Simulation summary

Task: estimate the DFT-r2SCAN result for YAu₂Zn₅ [Immm] (ε_biax = +1.5% in the (001) plane).
Answer: longest Au bond length in the first coordination shell 2.702 Å and (001) out-of-plane strain -1.543 %

Task: estimate the DFT-r2SCAN result for Ta4Au [Fmmm] (+1.6% biaxial strain in the (001) plane).
Answer: longest Au bond length in the first coordination shell 3.501 Å and (001) out-of-plane strain -1.643 %

Task: estimate the HSE06+D3 result for C8H20AuF6N4P [C2/m] (at 2 GPa).
Answer: longest Au bond length in the first coordination shell 2.044 Å and (V − V0)/V0 -9.992 %

Q: What does DFT-PBEsol give for AuSn₄InSb₄ [P2] (at 4.5 GPa)?
A: The longest Au bond length in the first coordination shell is 2.886 Å and the (V − V0)/V0 is -6.269 %.

Task: estimate the r2SCAN+D3(BJ) result for AgAuS2 [C2/m] (+2.25% biaxial strain in the (010) plane).
Answer: longest Au bond length in the first coordination shell 2.370 Å and (010) out-of-plane strain -1.012 %

Task: estimate the DFT-r2SCAN result for Ag₅Au₂ [C2/m] (ε_biax = -2% in the (100) plane).
Answer: longest Au bond length in the first coordination shell 2.956 Å and (100) out-of-plane strain 2.915 %

Q: What does DFT-r2SCAN give for Au₈In₂Bi [P1̄] (ε_biax = -0.8% in the (100) plane)?
A: The longest Au bond length in the first coordination shell is 3.267 Å.

Task: estimate the DFT-r2SCAN result for Au4InSb3 [Cmmm] (+1.5% biaxial strain in the (010) plane).
Answer: longest Au bond length in the first coordination shell 2.908 Å and (010) out-of-plane strain -0.757 %

Q: What does r2SCAN+D3(BJ) give for AuAgBr₅ [C2/m] (ε_biax = +0.8% in the (100) plane)?
A: The longest Au bond length in the first coordination shell is 2.450 Å and the (100) out-of-plane strain is -0.631 %.

Task: estimate the DFT-r2SCAN result for BaSrAu₃ [Amm2] (at 6 GPa).
Answer: longest Au bond length in the first coordination shell 3.338 Å and (V − V0)/V0 -10.49 %

Task: estimate the DFT-r2SCAN result for BaAuAg [C2/m] (-1.5% axial strain in the [100] direction).
Answer: longest Au bond length in the first coordination shell 2.857 Å and strain averaged over the two transverse directions 0.345 %

Q: What does DFT-r2SCAN give for CuAuSn₈ [C222] (ε_biax = +0.8% in the (010) plane)?
A: The longest Au bond length in the first coordination shell is 2.900 Å and the (010) out-of-plane strain is -1.317 %.

Q: What does DFT-r2SCAN give for Mg₂Au₃Ag₄ [C2/m] (at 5 GPa)?
A: The longest Au bond length in the first coordination shell is 2.941 Å and the (V − V0)/V0 is -4.118 %.

Task: estimate the DFT-PBEsol result for Au₂InBi₂ [P2₁/m] (ε_biax = -1.6% in the (100) plane).
Answer: longest Au bond length in the first coordination shell 3.416 Å and (100) out-of-plane strain 2.240 %

Task: estimate the DFT-r2SCAN result for Ag₁₂CuAu [Cmmm] (-1% axial strain in the [100] direction).
Answer: longest Au bond length in the first coordination shell 2.872 Å

Task: estimate the DFT-r2SCAN result for Pt₂Ag₅Au₅ [Pmmm].
Answer: longest Au bond length in the first coordination shell 2.928 Å

Task: estimate the DFT-r2SCAN result for AuIn₂ [Pnma] (ε_biax = -2% in the (001) plane).
Answer: longest Au bond length in the first coordination shell 3.231 Å and (001) out-of-plane strain 3.077 %

Q: What does DFT-r2SCAN give for CoPdAu₂Sn₄ [C2/m] (ε_biax = -0.8% in the (100) plane)?
A: The longest Au bond length in the first coordination shell is 2.913 Å and the (100) out-of-plane strain is 0.642 %.

Q: What does r2SCAN+D3(BJ) give for AuCl3 [P21/c] (at 2 GPa)?
A: The longest Au bond length in the first coordination shell is 2.346 Å and the (V − V0)/V0 is -10.04 %.

Task: estimate the DFT-r2SCAN result for eta-AuSn4 [Ccce] (+1.2% uniaxial strain along [100]).
Answer: longest Au bond length in the first coordination shell 2.901 Å and strain averaged over the two transverse directions -0.425 %

Task: estimate the DFT-r2SCAN result for Nb4Au [Fmmm] (-1.2% uniaxial strain along [001]).
Answer: longest Au bond length in the first coordination shell 3.459 Å and strain averaged over the two transverse directions 0.515 %

Q: What does DFT-r2SCAN give for La₂Ni₂Au [Cmmm] (ε_biax = -0.8% in the (001) plane)?
A: The longest Au bond length in the first coordination shell is 2.740 Å and the (001) out-of-plane strain is 0.887 %.

Task: estimate the HSE06+D3 result for CaAu₂GeS₂Se₂ [C2] (ε_biax = +2.4% in the (100) plane).
Answer: longest Au bond length in the first coordination shell 2.443 Å and (100) out-of-plane strain -3.179 %

Q: What does DFT-r2SCAN give for Ca2Au2Ga3Al [Cm] (at 2 GPa)?
A: The longest Au bond length in the first coordination shell is 3.104 Å and the (V − V0)/V0 is -2.441 %.